First-principles data

DFT (PBE) predicts that the (0001) surface of A-type Lu2O3 [P-3m1] (11.5 Å film) has an E_vac − E_VBM of 6.62 eV.

DFT (PBE) gives a neutral O vacancy (site 2 of 2) in Li2TaNbO6 [R3] (40-atom cell, from the pure elements) an E_form of 6.08 eV.

optB88-vdW predicts that monoclinic ordered Sn0.5Si0.5O2 [No. 3] has a conduction-band effective mass of 0.58 m_e.

DFT-LDA gives the (110) surface of 3C-silver (d_slab = 5.7 Å) (remark: doubtful) a density of electronic states g(E) within roughly 0.2 eV on either side of the Fermi level of 0.308 states/eV per atom.

DFT (PBEsol) gives trigonal MoTiC [No. 156] a density of electronic states g(E) within roughly 0.4 eV on either side of the Fermi level of 0.601 states/eV per atom.

rev-vdW-DF2 gives monoclinic Nb2PdS6 [No. 12] a cell volume per atom of 19.3 Å³/atom.

SevenNet-0 (machine-learned potential) gives the neutral Va_O defect (site 1 of 2) in tetragonal magnesium tantalate [No. 136] (36-atom supercell, elemental reference states) an E_form of 5.84 eV.

r2SCAN meta-GGA gives the (110) surface of orthorhombic CuPtO2 [No. 53] (d_slab = 9.9 Å) a density of electronic states g(E) within roughly 0.2 eV on either side of the Fermi level of 0.578 states/eV per atom.